We ran r2SCAN meta-GGA on HfTeSe (space group #10) and found that its magnetic moment per atom is 0.0 μB per atom.

We ran r2SCAN+rVV10 on CaGeTe2 (space group Pmn21) and found that its magnetic moment per atom is 0.0 μB per atom.

When Ag<sub>6</sub>GeSi<sub>2</sub>O<sub>9</sub> (space group #19) is calculated with r2SCAN meta-GGA, the magnetic moment per atom is 0.0 μB per atom.

We ran r2SCAN+U on LiV2O5 (space group Pnma) and found that its magnetic moment per atom is 0.0 μB per atom.

When Li<sub>2</sub>Ti<sub>3</sub>Pd<sub>2</sub>AgIn<sub>3</sub> (space group #44) is calculated with HSEsol, the magnetic moment per atom is 0.0 μB per atom.

When Li<sub>6</sub>MoNiAs<sub>4</sub> (space group #23) is calculated with r2SCAN+rVV10, the magnetic moment per atom is 0.0 μB per atom.

We ran r2SCAN meta-GGA on Zn<sub>4</sub>Sn<sub>3</sub>O<sub>10</sub> (space group #113) and found that its magnetic moment per atom is 0.0 μB per atom.

We ran r2SCAN+rVV10 on CsHgSb (space group I4/mmm) and found that its magnetic moment per atom is 0.0 μB per atom.

We ran r2SCAN meta-GGA on Au<sub>2</sub>SnS<sub>2</sub> (space group #14) and found that its magnetic moment per atom is 0.0 μB per atom.

We ran r2SCAN meta-GGA on K2TaNbO6 (space group R3m) and found that its magnetic moment per atom is 0.0 μB per atom.

When KPt2O3 (space group R-3m) is calculated with optB86b-vdW, the magnetic moment per atom is 0.0 μB per atom.

We ran r2SCAN meta-GGA on FeGa<sub>2</sub>N<sub>3</sub> (space group #31) and found that its magnetic moment per atom is 0.0 μB per atom.

We ran r2SCAN+U on RbCuO (space group R-3c) and found that its magnetic moment per atom is 0.0 μB per atom.

When Pb<sub>2</sub>SiAs (space group #166) is calculated with optB86b-vdW, the magnetic moment per atom is 0.0 μB per atom.

When Rh<sub>3</sub>SbS<sub>6</sub> (space group #146) is calculated with r2SCAN meta-GGA, the magnetic moment per atom is 0.0 μB per atom.

We ran DFT (PBEsol) on CaPt<sub>2</sub>O<sub>4</sub> (space group #131) and found that its magnetic moment per atom is 0.0 μB per atom.

We ran r2SCAN+U on V<sub>2</sub>SiB<sub>2</sub>O<sub>10</sub> (space group #5) and found that its magnetic moment per atom is 0.0 μB per atom.

We ran r2SCAN meta-GGA on SrPb<sub>2</sub> (space group #62) and found that its magnetic moment per atom is 0.0 μB per atom.

We ran r2SCAN meta-GGA on HfTaN (space group P4/nmm) and found that its magnetic moment per atom is 0.0 μB per atom.

We ran r2SCAN meta-GGA on Ac2O2(O2) (space group C2/m) and found that its magnetic moment per atom is 0.0 μB per atom.

When BaZnBe2(BO3)2F2 (space group P-3) is calculated with HSE06 hybrid DFT, the magnetic moment per atom is 0.0 μB per atom.

When Sr<sub>7</sub>LaPt<sub>2</sub> (space group #166) is calculated with r2SCAN meta-GGA, the magnetic moment per atom is 0.1 μB per atom.

When Li2MgAl (space group F-43m) is calculated with r2SCAN meta-GGA, the magnetic moment per atom is 0.0 μB per atom.

We ran r2SCAN+rVV10 on Lu3AsSeS (space group Imm2) and found that its magnetic moment per atom is 0.0 μB per atom.

We ran r2SCAN meta-GGA on ordered HfTe<sub>0.75</sub>Se<sub>1.25</sub> (space group #160) and found that its magnetic moment per atom is 0.0 μB per atom.

We ran HSE06 hybrid DFT on LaY<sub>3</sub>O<sub>6</sub> (space group #206) and found that its magnetic moment per atom is 0.0 μB per atom.

When AgSn2P3 (space group Cmc21) is calculated with HSE06+D3, the magnetic moment per atom is 0.0 μB per atom.

We ran r2SCAN+rVV10 on CsTaS<sub>3</sub> (space group #194) and found that its magnetic moment per atom is 0.0 μB per atom.

We ran r2SCAN+rVV10 on ZrRuSe (space group F-43m) and found that its magnetic moment per atom is 0.0 μB per atom.

When Sc<sub>3</sub>GeTe<sub>2</sub> (space group #71) is calculated with r2SCAN+rVV10, the magnetic moment per atom is 0.0 μB per atom.

In experiments on FeSi (phase not stated), the saturation moment per atom is 0.1 μB (5 K, disordered alloy, per Fe atom, magnetisation measurements). We ran r2SCAN meta-GGA on ε-iron monosilicide (space group #198) (remark: the magnetic order is undecided) and found that its magnetic moment per atom is 0.0 μB per atom.

We ran r2SCAN meta-GGA on niobium phosphide (NbP) (space group #109) and found that its magnetic moment per atom is 0.0 μB per atom.